Calculated properties

Ag4HfSc (P4/mmm), neutral silver-on-scandium antisite, relative to the pure elements, supercell of 24 atoms | DFT-r2SCAN | defect formation energy: 1.67 eV
Cu2PdTi2 (P4/nmm), neutral titanium monovacancy (10-fold site), relative to the pure elements, supercell of 40 atoms | PET-OMat-S (machine-learned potential) | defect formation energy: 2.46 eV
CsMg2Zn2As3 (P-4m2), neutral Ar interstitial, 32-atom cell, from the pure elements | DFT-r2SCAN | defect formation energy: 2.50 eV
Sr3Pd4Sb4 (Immm), neutral Sr interstitial, 33-atom cell, from the pure elements | MS-PBEl (remark: doubtful: it includes the strain energy of another functional's geometry) | defect formation energy: 1.63 eV
AuBr7Cs2 (I4/mmm), neutral bromine interstitial, relative to the pure elements, supercell of 30 atoms | PET-OMat-S (machine-learned potential) (remark: doubtful: the cell, or its vacuum, may be too small for this result) | defect formation energy: 0.38 eV
Cu2Rh3Y (P6/mmm), neutral yttrium monovacancy, relative to the pure elements, supercell of 36 atoms | r2SCAN+rVV10 (remark: doubtful: it includes the strain energy of another functional's geometry) | defect formation energy: 5.90 eV
AlGa4N6Sc (P3m1), neutral scandium-on-gallium antisite (site 1 of 4), relative to the pure elements, supercell of 36 atoms | WC (remark: doubtful: it includes the strain energy of another functional's geometry) | defect formation energy: -2.16 eV
Ge2PdRhSr (I-4m2), neutral strontium monovacancy, relative to the pure elements, supercell of 25 atoms | vdW-DF (remark: doubtful: it includes the strain energy of another functional's geometry) | defect formation energy: 2.83 eV
K2O6SnTe (R3), neutral potassium interstitial, relative to the pure elements, supercell of 40 atoms | DFT-HSE06 (remark: doubtful: it includes the strain energy of another functional's geometry) | defect formation energy: 0.73 eV
HfN7NbZr5 (R3m), neutral hafnium-on-zirconium antisite (site 1 of 5), relative to the pure elements, supercell of 42 atoms | DFT-HSE06 (remark: doubtful: it includes the strain energy of another functional's geometry) | defect formation energy: 0.15 eV
ordered In0.875Ga0.125Te0.25Se0.75 (Pm), neutral indium monovacancy (site 2 of 7), relative to the pure elements, supercell of 32 atoms | rVV10 | defect formation energy: 2.10 eV
Ca6GeO8 (Fm-3m), neutral Li interstitial, 30-atom cell, from the pure elements | DFT-HSE06 | defect formation energy: 0.10 eV